We ran evGW0@r2SCAN on ordered Mg0.4Zn0.2Cd0.4S0.4Te0.6 (Cm, No. 8) and found that its theoretical band gap is 2.15 eV.
We ran HSE06+D3(BJ) on Hf2TiS5Se (Cm, No. 8) and found that its lowest optical phonon at the zone centre (negative if imaginary) is 53.07 cm⁻¹.
We ran HSE06+D3(BJ) on Hf2PtSe3Te3 (Cm, No. 8) (under uniaxial strain of -3% in the [010] direction, other dimensions fixed) and found that its theoretical smallest direct gap is 0.659 eV.
We ran rMS-RPBEl on CsTlTaSI5 (Imm2) (remark: doubtful: it relaxed to a cell whose proportions differ from the given one's by over 8%) and found that its mean electron mass is 1.60 electron masses.
When Mg2V2O7 (magnesium pyrovanadate) (C2/m, No. 12) (with the lattice vectors of Cd2V2O7) is calculated with M08-SO, the theoretical smallest direct gap is 7.750 eV.
When ordered Ni2Sn0.5Si0.5O4 (F-43m, No. 216) (at 2 gigapascals) is calculated with TM, the largest spin moment on one atom is 1.622 μB.
When In2Ga2As3P (C2) is calculated with DFT-HSE06, the energy of formation is -0.40 eV per atom.
We ran PET-OMat-S (machine-learned potential) on Cd4Zn2Se5Te (P3m1, No. 156) (at 1 gigapascals) (remark: without LO-TO splitting) and found that its top optical phonon is 213 cm⁻¹.
When NaAlAsH (P63mc, No. 186) (at 12 gigapascals) is calculated with DFT-HSE06 (remark: without LO-TO splitting), the top optical phonon is 1842 cm⁻¹.
When La3GaO (Pm-3m, No. 221) is calculated with mBEEF, the density of states within about 0.2 eV of the Fermi level is 0.626 states/eV per atom.
We ran PET-MAD-S 1.6 (machine-learned potential) on LaRu2SiAs (I4mm) (at 4 GPa) and found that its volume is 17.5 Å³ per atom.
When K2InI5 (C2, No. 5) is calculated with mBEEF, the volume is 51.1 Å³ per atom.
When Y2PdAg (P4/mmm, No. 123) is calculated with MS1, the density of states within about 0.2 eV of the Fermi level is 0.720 states/eV per atom.
When WAlO4 (Cmmm, No. 65) (uniaxial strain ε = -3% along [001]) is calculated with r2SCAN+SOC, the density of states within about 0.2 eV of the Fermi level is 0.165 states/eV per atom.
We ran MS-B86bl on WV (Fd-3m, No. 227) and found that its density of states within about 0.2 eV of the Fermi level is 0.914 states/eV per atom.
When Ni2CuAl3 (Cmmm) is calculated with HSE12s, the theoretical band gap is 0.00 eV.
When rhombohedral potassium metaniobate (R3m, No. 160) (uniaxial strain ε = +3% along [11-20]) is calculated with DD-r2SCANH, the theoretical smallest direct gap is 5.191 eV.
When CaAu2Al (R-3m, No. 166) is calculated with WC, the energy of formation is -0.65 eV per atom.
We ran optB86b-vdW on NbRh2Al3 (P4/mmm) and found that its density of states within about 0.4 eV of the Fermi level is 0.388 states/eV per atom.
We ran SCAN+rVV10 on Sc6Ga2O (Fm-3m, No. 225) and found that its energy of formation is -1.08 eV per atom.
We ran DFT-r2SCAN on SrAg2S2 (I4/mmm, No. 139) (remark: without LO-TO splitting) and found that its top optical phonon is 275 cm⁻¹.
We ran DFT-PBEsol on HfPb2O6 (P-31m) and found that its lowest optical phonon at the zone centre (negative if imaginary) is 40.36 cm⁻¹.
When LaBr2 (lanthanum(II) bromide) (R3m, No. 160) is calculated with r2SCAN+D3(BJ) (remark: without LO-TO splitting), the top optical phonon is 183 cm⁻¹.
When Hf2Sn (P63/mmc, No. 194) is calculated with WC, the volume is 21.0 Å³ per atom.
When L21 Co2FeAl (uniaxial strain ε = +0.75% along [111]) is calculated with DFT-r2SCAN, the volume is 11.4 Å³ per atom.
We ran PET-OMat-S (machine-learned potential) on In2PbBi2 (C2/m, No. 12) and found that its energy of formation is 0.03 eV per atom.
We ran DFT-r2SCAN on YGaAl3N5 (Imm2, No. 44) (+1.5% equibiaxial strain in (100)) and found that its static permittivity is 10.5.
When Cs2CaGeCl6 (Fm-3m, No. 225) is calculated with DFT-r2SCAN, the mean electron mass is 0.58 electron masses.
When HfTiMnIr (P4mm, No. 99) is calculated with DFT-r2SCAN, the density is 13.01 g/cm³, the mean distance to the nearest neighbour is 2.650 Å, the lattice constant a is 3.103 Å, the lattice constant c is 6.277 Å and the mean distance from the Ir site to its 14 nearest neighbours is 2.908 Å.
When ordered Ti3Mo0.5W0.5Co2 (I4/mmm, No. 139) is calculated with DFT-PBEsol, the longitudinal speed of sound in a polycrystal is 5.723 km/s, the transverse speed of sound in a polycrystal is 2.645 km/s and the elastic Debye temperature is 371.5 K.
When ordered In0.4Al0.6As (R3m, No. 160) is calculated with DFT-HSE06, the theoretical band gap is 1.52 eV.
When CsKLi2Se2 (P4mm) is calculated with MACE-MPA-0 (machine-learned potential), the volume is 27.8 Å³ per atom.